{"compound": "c-Si", "system": "vanadium at an interstitial site, charge +1, spin 2, about D2d symmetry, nucleus: Si with 4 Si at 2.35 to 2.36 Å, 4.52 Å from the atom with the most spin, mean of 8 alike", "method": "PBEsol on HSE06 geometries", "remark": "the ground state is unsure; not a gapped ground state in this method; the isotropic part lacks core polarization", "isotropic ²⁹Si hyperfine parameter A_iso [MHz]": -3.83, "anisotropic ²⁹Si hyperfine constant b (A∥ = a + 2b) [MHz]": -0.07}
{"compound": "alpha-quartz O2Si", "system": "Au_{Si}, charge +1, spin 1, about C1 symmetry, nucleus: Si with 4 O at 1.60 to 1.67 Å, 3.2 Å from the atom with the most spin, mean of 2 alike", "method": "PBEsol on HSE06 geometries", "remark": "the isotropic part lacks core polarization", "isotropic ²⁹Si hyperfine parameter A_iso [MHz]": 4.99, "anisotropic ²⁹Si hyperfine constant b (A∥ = a + 2b) [MHz]": -0.23}
{"compound": "3C-CSi", "space_group": "F-43m, No. 216", "system": "V_{C}-V_{Si} complex, 3C polytype, charge -1, spin 1/2, about Cs symmetry, nucleus: Si with 4 C at 1.88 to 1.89 Å, 4.63 Å from the atom with the most spin, mean of 2 alike", "method": "DFT-HSE06", "remark": "the isotropic part lacks core polarization", "isotropic ²⁹Si hyperfine parameter A_iso [MHz]": -5.67, "anisotropic ²⁹Si hyperfine constant b (A∥ = a + 2b) [MHz]": -1.12}
{"compound": "beta-N4Si3", "space_group": "P63/m, No. 176", "system": "O_{N}-P_{Si} complex, charge +1, spin 1/2, on the N site with 3 Si at a mean 1.73 Å, about Cs symmetry, nucleus: Si with 4 N at 1.71 to 1.79 Å, 2.76 Å from the atom with the most spin, mean of 2 alike", "method": "PBEsol on HSE06 geometries", "remark": "this charge is never the stable one; the isotropic part lacks core polarization", "isotropic ²⁹Si hyperfine parameter A_iso [MHz]": -6.08, "anisotropic ²⁹Si hyperfine constant b (A∥ = a + 2b) [MHz]": -1.35}